We ran r²SCAN on a vacancy–H defect pair (V(N)–H(i)) in BN [#216] (almost C_3v-symmetric defect with charge +1) and found that its H-B bond distance at the defect site is 1.216 Å and its net μ_spin is 1 μB.